Computed values

Calculations on RbLuS2 [R-3m] with an optimally tuned hybrid (PBE-based, with a spin-orbit correction) yield a calculated excess of the least direct gap over the band gap, by the optimally tuned hybrid of 0.91 eV. With r²SCAN+rVV10, we obtain for SnHfO4 [Pmn21] a hole mass in the heaviest direction of 2.04 mₑ, a holes' distance to the next band at their edge of 0.58 eV, an electrons' least distance to the next band, among the states near their edge of 1.40 eV and a holes' least distance to the next band, among the states near their edge of 0.32 eV. Calculations on the (100) surface of ZnBeO2 [Pna21] with r²SCAN+rVV10 yield a semilocal ionisation energy of 6.70 eV and a semilocal electron affinity of 3.18 eV. Calculations on a triply coordinated F atom in the ZrO2 host with Δμ(O) set to −1.6 eV with HSE06 yield an optical depth of the first electron of 0.000 eV and a binding energy of 0.000 eV. Calculations on Al4Np [Imma] with r²SCAN yield a volume of 19.0 Å³/atom. Calculations on LuSrTlO4 [Pnma] with r²SCAN+rVV10 yield a density of 8.98 g/cm³, an energy above competing phases of 11 meV/atom and a cohesive energy of 5.52 eV/atom. Calculations on half-Heusler NbRuSb [F-43m] with HSE06 yield a calculated least direct gap of 2.32 eV. With LDA, we obtain for Ga3CoPr [I4mm] (remark: 4f moments left out) a net moment of 0.00 μB/atom. With HSE (33% exact exchange) defect and phase energies in mass action, we obtain for Zn-doped GaAs (10^19.12 cm⁻³) grown at 1000 °C with an anion share of 0.45 a log10 of the solubility per cm³ of 20.21 and a supersaturation of -0.575 eV. With r²SCAN, we obtain for Al2Co2YC [P4/mmm] an energy of formation of -0.29 eV/atom. With a learned potential, on slabs that it relaxed and DFT didn't, we obtain for MgAlF5 [C2/c] a mean surface energy of the equilibrium shape, from slabs that a learned potential relaxed and DFT didn't of 0.75 J/m², a share of the equilibrium shape on its main form of face, from slabs that a learned potential relaxed and DFT didn't of 21 %, a flatness of the equilibrium shape, from slabs that a learned potential relaxed and DFT didn't of 1.07, an elongation of the equilibrium shape, from slabs that a learned potential relaxed and DFT didn't of 1.56 and a sphericity of the equilibrium shape, from slabs that a learned potential relaxed and DFT didn't of 0.90. With r²SCAN, we obtain for CuZnF3 [R-3c] an energy of formation of -1.93 eV/atom. Calculations on 12R-PbI2 [R-3m] with HSE06+D3 yield a calculated least direct gap of 2.82 eV, a density of 6.32 g/cm³ and an energy above competing phases of -671 meV/atom. In experiments on PbI2 (2H, P-3m1), the density is 6.16 g/cm³. In experiments on PbI2 (P-3m1), the band gap is 2.3 eV. Calculations on Li2PbZn3Cl12 [P21/c] with rev-vdW-DF2 yield a density of 3.19 g/cm³ and an energy above competing phases of 38 meV/atom. Calculations on SnKCl3 [Cmc21] with r²SCAN yield an energy of formation of -1.59 eV/atom. With r²SCAN, we obtain for Li3MgAlTe4 [Pnma] a density of 3.90 g/cm³, an energy above competing phases of 33 meV/atom and a cohesive energy of 3.11 eV/atom.